{"formula": "CrAsTe", "sg": "P213", "case": "at 300 K", "xc": "r²SCAN", "median free path (heat carriers) [nm]": 140, "median speed (heat carriers) [km/s]": 2.4, "median lifetime (heat carriers) [ps]": 57}
{"formula": "MgLa₂S₄", "sg": "Pnma", "case": "evaluated at temperature T = 600 K", "xc": "r2SCAN+rVV10", "median free path (heat carriers) [nm]": 20, "median speed (heat carriers) [km/s]": 2.0, "median lifetime (heat carriers) [ps]": 9.7}
{"formula": "TiGe₂O₆", "sg": "C2/c", "case": "evaluated at temperature T = 600 K", "xc": "r²SCAN", "median free path (heat carriers) [nm]": 1.7, "median speed (heat carriers) [km/s]": 2.5, "median lifetime (heat carriers) [ps]": 0.76}
{"formula": "InBiTe₂", "sg": "R3m", "case": "evaluated at temperature T = 300 K", "xc": "r2SCAN+rVV10", "median free path (heat carriers) [nm]": 4.9, "median speed (heat carriers) [km/s]": 1.1, "median lifetime (heat carriers) [ps]": 4.6}
{"formula": "Zn₂MgTeO₆", "sg": "C2/c", "case": "evaluated at temperature T = 600 K", "xc": "r²SCAN", "median free path (heat carriers) [nm]": 51, "median speed (heat carriers) [km/s]": 3.2, "median lifetime (heat carriers) [ps]": 14}
{"formula": "Bi₂Ge₂Te₅", "sg": "R3m", "case": "evaluated at temperature T = 600 K", "xc": "r2SCAN+rVV10", "median free path (heat carriers) [nm]": 6.9, "median speed (heat carriers) [km/s]": 1.1, "median lifetime (heat carriers) [ps]": 6.1}
{"formula": "dicalcium silicate", "sg": "P2₁/c", "case": "evaluated at temperature T = 600 K", "xc": "r²SCAN", "median free path (heat carriers) [nm]": 10, "median speed (heat carriers) [km/s]": 3.5, "median lifetime (heat carriers) [ps]": 2.4}
{"formula": "manganese gallium selenide", "sg": "I-42m", "case": "evaluated at temperature T = 600 K", "xc": "r²SCAN", "median free path (heat carriers) [nm]": 41, "median speed (heat carriers) [km/s]": 2.0, "median lifetime (heat carriers) [ps]": 18}